NiVO3 [P-1] by r2SCAN+U => rms displacement along one axis at 0 K (Ni) 0.039 Å, rms displacement along one axis at 0 K (V) 0.037 Å, rms displacement along one axis at 0 K (O) 0.052 Å
ordered Mg0.5Zn0.5Se [Cm] by r2SCAN+rVV10 => rms displacement along one axis at 0 K (Mg) 0.060 Å, rms displacement along one axis at 0 K (Zn) 0.049 Å, rms displacement along one axis at 0 K (Se) 0.044 Å
Mg2RuO4 [P4122] by r²SCAN => rms displacement along one axis at 0 K (Mg) 0.049 Å, rms displacement along one axis at 0 K (Ru) 0.030 Å, rms displacement along one axis at 0 K (O) 0.052 Å
LiMnSb [P4/nmm] by r²SCAN => rms displacement along one axis at 0 K (Li) 0.097 Å, rms displacement along one axis at 0 K (Mn) 0.050 Å, rms displacement along one axis at 0 K (Sb) 0.040 Å
ordered Hg0.5Cd0.5Se [P3m1] by r2SCAN+rVV10 => rms displacement along one axis at 0 K (Hg) 0.051 Å, rms displacement along one axis at 0 K (Cd) 0.049 Å, rms displacement along one axis at 0 K (Se) 0.047 Å
Sr2Mg(BO3)2 [C2/m] by r²SCAN => rms displacement along one axis at 0 K (Sr) 0.040 Å, rms displacement along one axis at 0 K (Mg) 0.050 Å, rms displacement along one axis at 0 K (B) 0.051 Å, rms displacement along one axis at 0 K (O) 0.058 Å
ScInTe3 [Cmc2_1] by r2SCAN+rVV10 => rms displacement along one axis at 0 K (Sc) 0.052 Å, rms displacement along one axis at 0 K (In) 0.045 Å, rms displacement along one axis at 0 K (Te) 0.042 Å
Cs2IrOCl5 [Cmcm] by r2SCAN+rVV10 => rms displacement along one axis at 0 K (Cs) 0.050 Å, rms displacement along one axis at 0 K (Ir) 0.037 Å, rms displacement along one axis at 0 K (O) 0.074 Å, rms displacement along one axis at 0 K (Cl) 0.063 Å
CaAg2O4 [I41/a] by r²SCAN => rms displacement along one axis at 0 K (Ag) 0.033 Å, rms displacement along one axis at 0 K (Ca) 0.049 Å, rms displacement along one axis at 0 K (O) 0.056 Å
CoAsO4 [I4_1md] by r2SCAN+U => rms displacement along one axis at 0 K (Co) 0.031 Å, rms displacement along one axis at 0 K (As) 0.030 Å, rms displacement along one axis at 0 K (O) 0.049 Å
MgBeTe2 [I-42d] by r2SCAN+rVV10 => rms displacement along one axis at 0 K (Mg) 0.061 Å, rms displacement along one axis at 0 K (Be) 0.073 Å, rms displacement along one axis at 0 K (Te) 0.040 Å
Na2SnTeO6 [P21/c] by r²SCAN => rms displacement along one axis at 0 K (Na) 0.062 Å, rms displacement along one axis at 0 K (Sn) 0.029 Å, rms displacement along one axis at 0 K (Te) 0.026 Å, rms displacement along one axis at 0 K (O) 0.057 Å
beta-YAl3 [R-3m] by r²SCAN => rms displacement along one axis at 0 K (Y) 0.037 Å, rms displacement along one axis at 0 K (Al) 0.054 Å
zinc-blende CdSe [F-43m] by r2SCAN+rVV10 => rms displacement along one axis at 0 K (Cd) 0.048 Å, rms displacement along one axis at 0 K (Se) 0.046 Å
LaTaO4 [C2/c] by r²SCAN => rms displacement along one axis at 0 K (La) 0.032 Å, rms displacement along one axis at 0 K (Ta) 0.028 Å, rms displacement along one axis at 0 K (O) 0.057 Å
α-Gd2S3 by r²SCAN => rms displacement along one axis at 0 K (Gd) 0.035 Å, rms displacement along one axis at 0 K (S) 0.050 Å